Calculated properties

Formula & Case & Theory & Remark & Quadrupole coupling eQVzz/h of ¹⁴N [MHz] & Net spin on the atom (in its Voronoi cell) [electrons] \\
\hline
β-Si₃N₄ & O_N–V_N pair, charge +1, spin 1/2, on the N site with 3 Si at a mean 1.73 Å and the N site with 3 Si at a mean 1.74 Å, about Cs symmetry, nucleus: N with 3 Si at 1.75 to 1.77 Å, 3.89 Å from the atom with the most spin & r2SCAN on HSE06 geometries & this charge is never the stable one & -2.48 & 0.001 \\